Calculated properties

scheelite-type strontium molybdate(VI) (I41/a, No. 88); r2SCAN; ρ 4.69 g cm⁻³; cohesive energy 5.90 eV atom⁻¹ [lab value: density 4.701 g/cm³ (tetragonal, 298 K)]
pyrite copper ditelluride, spin-orbit: if heavy; Eliashberg theory (on r²SCAN's linear response, with PBEsol's spin-orbit correction); ω_log (r2SCAN, with any SOC correction) 8.8 meV; London magnetic penetration depth of the defect-free crystal (r2SCAN plus any SOC correction) 83 nm; intrinsic coherence length ξ0 (r²SCAN, SOC-corrected where applicable) 284 nm; λ × mean-squared phonon energy from r2SCAN (SOC correction included, if any) 64 meV²